formula & symmetry & system & method & work function [eV] \\
\hline
InAu$_2$Mg$_3$(101) surface & P4/mmm & film thickness 6.3 Å & HSE03+SOC & 3.92 \\